Computed values

r²SCAN predicts that interstitial hydrogen in amorphous indium titanium oxide (In:Ti = 5:1) (+1 charge state, OH with O bonded to In×2 (2.21/2.24 Å), d(H···O) = 1.97 Å to the next O) (remark: a learned potential made the glass; this method's wavenumbers just missed their lab check) has a harmonic O-H stretch wavenumber of 3534 cm-1, a O-H bond length of 0.975 Å and a Bader charge of H of 0.57 e.
HSE06-D3(BJ)//r²SCAN+rVV10 gives the reaction O-GaCl2* + H2O → O-GaCl(OH)* + HCl (co-reactant's ligand exchange; following O-H* + GaCl3 → O-GaCl2* + HCl; the grafted Ga is bonded to one O and one OH of the surface) on hydroxylated (0001) surface of wurtzite-type ZnO, bearing 5.6 bridging OH groups per square nanometre (cell cross-section 1.08 nm² parallel to the surface) (remark: r2SCAN+rVV10 missed its lab check on barriers; the barrier may be largely the molecule's release from another site; the polar slab has an unscreened field; the products lie above the transition state; the reference surface relaxed to a lower form; the saddle covers only part of the step) an activation barrier (from the adsorbed state) of 1.49 eV and a transition-state energy (relative to the separated reactants) of 0.32 eV.
HSE predicts that V_{O}–N_{O} in rock-salt MgO (charge 0, spin 1/2, about C2v symmetry, nucleus: O with 6 Mg at 2.09 to 2.14 Å, 2.09 Å from the atom with the most spin) has a principal ¹⁷O hyperfine value (smallest in size) of -14.1 MHz, a principal ¹⁷O hyperfine value (middle in size) of -14.1 MHz, a principal ¹⁷O hyperfine value (largest in size) of -23.8 MHz and a core-polarization part of the isotropic ¹⁷O hyperfine coupling of 2.29 MHz.
transition-state theory on RPBE//r²SCAN+rVV10 predicts that the reaction O-H* + O-Al(OH)2* → (O)2Al(OH)* + H2O (condensation; following O-H* + AlMe3 → O-AlMe2* + CH4 and then O-AlMe2* + H2O → O-AlMe(OH)* + CH4 and then O-AlMe(OH)* + H2O → O-Al(OH)2* + CH4; the grafted Al is bonded to one O and one OH of the surface) on hydroxylated α-Al2O3(0001), with 15.3 bridging OH per nm² (calculated in a cell of 1.37 square nanometers) (remark: not checked against measurements) has a log10 of the rate constant of crossing the barrier in s⁻¹ (100 °C) of 3.5, a log10 of the rate constant of crossing the barrier in s⁻¹ (200 °C) of 5.4, a log10 of the rate constant of crossing the barrier in s⁻¹ (300 °C) of 6.6 and a log10 of the rate constant of crossing the barrier in s⁻¹ (400 °C) of 7.5.
B3LYP-D4/C-PCM predicts that the first transition state in the aqueous cleavage of the Si-O bond of Si(CH3)(OH)2-OH (a cluster model of a low-k organosilicate) by acid hydrolysis with H3O⁺ (3 further explicit waters, etchant at 1 mol/L, associative path; at this point: Si-O forms and H transfer) has a Si-O distance (bond to the leaving group) of 1.773 Å, a magnitude of the imaginary frequency of 277 cm-1, a Si-O distance (forming bond) of 2.273 Å and an angle between the forming bond and the bond to the leaving group of 175 degrees.
r²SCAN predicts that In2O3 [Ia-3] (bixbyite structure, shear on (011) along [1-11], other stress components relaxed) has a strain normal to the plane (at 1.4% shear strain) of 0.0 %, a strain normal to the plane (at 3.5% shear strain) of 0.0 %, a strain normal to the plane (at 7% shear strain) of -0.1 %, a strain normal to the plane (at 10.5% shear strain) of -0.2 %, a strain normal to the plane (at 14% shear strain) of -0.3 % and a strain normal to the plane (at 17.5% shear strain) of -0.5 %.
r²SCAN gives V_{Si}–P_{Si} in 4H-SiC (hk configuration on Si sites, total magnetic moment 1 μ_B for q = -2 and 0 μ_B for q = -3) (remark: such energies were too low in their lab check) a vertical photoionization energy (electron release from charge -3) of 0.50 eV and a vertical emission energy if radiative (hole capture at charge -3) of 2.11 eV.
PBEsol + non-self-consistent spin-orbit coupling on rescaled r²SCAN geometries gives a free-standing 0.94 nm diameter [100] nanowire of Al3Zr [I4/mmm] (D023 structure, 16 atoms per repeat, as Al12Zr4) (remark: its moments gain little, and may vanish with more k-points; run without spin, though it may be magnetic) a density of states at the Fermi level of 1.22 states/(eV atom).
GGA-PBEsol predicts that the band of the scissor of NH2 bonded to Si (3 modes per cell) at the reacting site after the step N-H* + SiMe3(NMe2) → N-SiMe2(NMe2)* + CH4 on (0001)-oriented β-Si3N4 with 6.0 NH2 and 6.0 NH surface species per nm² (cell covering 1.5 square nanometres) (remark: not checked against measurements; the product may have lower forms; rough, from few k-points) has an infrared intensity (per cell, summed over both in-plane directions) of 17 km/mol.
RPBE predicts that an ordered alloy with Rh substituting for 1 of 16 Cu atoms in Cu [Fm-3m] (charge-neutral Cu15Rh supercell (Im-3m)) has a mean lattice constant a (of the host's cell) of 3.687 Å.
r²SCAN+rVV10 gives the band of the bend of GeH bonded to three Ge (2 modes per cell) at the reacting site after the step PH3(g) → PH2* + H* (at the two atoms of one dimer (bare Ge and bare Ge)) on bare germanium (001) surface with a 2×1 reconstruction (cell covering 2.6 square nanometres) (remark: the product may have lower forms) a harmonic wavenumber (intensity-weighted mean) of 566 cm-1 and a harmonic wavenumber with D in place of H of 404 cm-1.
RPBE on rescaled rev-vdW-DF2 geometries predicts that Ge substituting for one Co atom at a depth of 3.8 Å in Co/Si-terminated CoSi2(110) (remark: the same calculation in rev-vdW-DF2 missed its lab check on pure metals) has a substitution energy (Ge taken from solid Ge, Co returned to ferromagnetic solid Co) of 2.42 eV.
PBEsol ΔSCF on r²SCAN+rVV10 geometries predicts that an Al atom (in C3H10AlN2O; bonded to O and N, and to 3 N of the surface) of the adsorbed product of the step N-AlMe(OiPr)* + N2H4 → N-Al(OiPr)(NHNH2)* + CH4 (earlier: AlMe2(OiPr) monomer binds at N-H and loses Me as CH4) on AlN(10-10) slab with each top Al terminated by a single NH2 and each top N by a single H (surface concentration Γ = 1.08 nm⁻²) (remark: its lab check passed, but had no case like this; the product may have lower forms) has a core-level Al 2p3/2 binding-energy shift (relative to the substrate's own line) of 0.22 eV.
RPBE//rev-vdW-DF2 gives the reaction CH3CHCH3* → CH3CHCH2* + H* on N/Ti-terminated TiN(100) (remark: not checked against measurements) a reaction energy (each species adsorbed separately) of 0.76 eV.
GGA-PBEsol predicts that interstitial Fe diffusion in C-type Y2O3 (path: the lowest for long-range travel, charge 0) (remark: a rival form or path lies close; not checked against measurements) has a migration volume (positive if pressure raises the barrier) of 2.3 Å³.
r²SCAN gives a Zr atom (bonded to 4 O at 2.20 to 2.29 Å and 1 N at 2.27 Å; bonded to the added N; 2.4 Å into the orthorhombic Hf0.5Zr0.5O2 from the electrode's outer plane that the polarization points towards) at interstitial N (1.4 Å outside the electrode's outer plane that the polarization points towards) in a stack of TiN(111)/orthorhombic Hf0.5Zr0.5O2/TiN(111) stack (remark: one small model of the interface; the stack's own moments are left out) a Bader charge of Zr (ground state) of 1.62 e and a gain of electrons on the atom with a core hole (in the bands within about 1 eV of the Fermi level) of 0.57.
PBEsol ΔSCF on r²SCAN+rVV10 geometries predicts that a C atom (bonded to 3 H and N; C-N 1.47 Å; one of 6 alike) of intact adsorbed Ti(NMe2)4 on clean NiAl(110) (surface concentration Γ = 1.08 nm⁻²) (remark: not checked against measurements) has a core-level C 1s binding-energy shift (relative to C bonded to 3 H and N in gaseous Ti(NMe2)4, a mean over 8 such atoms, after adding the adsorbate-free surface's work function) of -0.63 eV.
r²SCAN+rVV10 predicts that a T-phase (P42/nmc) ZrO2 (112) film with 8 layers of metal ions and vacuum on both sides (hkl in the 3.6 × 3.6 × 5.2 Å cell setting, NH-for-O substitution at 1 per 37 Å² on each face) (remark: not checked against measurements; the bare film is only metastable; sensitive to the arrangement of H) has a change in ionisation energy from the bare film (from the bulk band edge, mean of both faces) of -0.55 eV.
RPBE predicts that NaCl [Fm-3m] (under [111] uniaxial tensile stress) has a true tensile stress (at 15% tensile strain) of 4.65 GPa, a true tensile stress (at 17.5% tensile strain) of 5.36 GPa and a true tensile stress (at 20% tensile strain) of 6.04 GPa.
HSE predicts that an As vacancy near the interface of pseudomorphic In0.5Ga0.5P on GaAs(001) (2.1 Å into the GaAs from interface 1, at a site bonded to 4 Ga) (remark: one site in one model; the defect moves or rebonds away from this site; not converged with the cell's size; this method missed its lab check; includes rebonding) has a mass-weighted displacement ΔQ between the charge states (-1/-3) of 21.1 amu^½ Å.
HSE06 on r²SCAN geometries predicts that the metal with the most spin at an O vacancy holding one H (charge 0; with one electron trapped on metals) in amorphous In-Ga-O with In:Ga = 3:1 (remark: not checked against measurements; a learned potential made the glass; this method's Ga and In couplings were 30 to 70% too small in two measured radicals; the isotropic part lacks core polarization; such forms are almost never the stable ones; most sites may ionize in a larger cell) has an isotropic ¹¹⁵In hyperfine coupling (mean over 4 sites where that is In) of 4533 MHz, an isotropic ¹¹⁵In hyperfine coupling (lowest of 4 sites where that is In) of 2695 MHz, an isotropic ¹¹⁵In hyperfine coupling (highest of 4 sites where that is In) of 6991 MHz and a scatter (1σ) of the isotropic ¹¹⁵In hyperfine coupling (over 4 sites where that is In) of 1801 MHz.
rev-vdW-DF2//r²SCAN+rVV10 predicts that Sn(NMe2)4 adsorbed on bare rutile TiO2(110) (coverage 0.87 per nm², reacted: split into SnC6H18N3 (on O and Ti) and C2H6N (on Ti), 1 Sn-N bond opened) (remark: not checked against measurements; depends on the slab's thickness; other products may be lower) has a reactive adsorption energy from the gas (negative if exothermic) of -2.77 eV.
r²SCAN predicts that C-doped cubic BN (F-43m) with 6.25% of the N sites substituted (5.3×10²¹ cm⁻³) (periodic dopants in the neutral charge state, lattice vectors of the r2SCAN-relaxed undoped host, spin-orbit effects omitted) (remark: not checked against measurements) has a Fermi level below the valence band edge (undoped host with as many holes in jellium) of 0.501 eV.
r²SCAN+rVV10 gives a C atom (in C2H6N; bonded to 3 H and N; one of 2 alike) of reacted Sn(NMe2)4 (split into C6H18N3Sn (on In) and C2H6N (on P)) on bare InP(110) (coverage 0.68 per nm²) (remark: other products may be lower) a shortest bond length C-H of 1.09 Å, a longest bond length C-H of 1.11 Å, a bond length C-N of 1.45 Å and a height above the adsorbate-free surface's top heavy atom of 1.5 Å.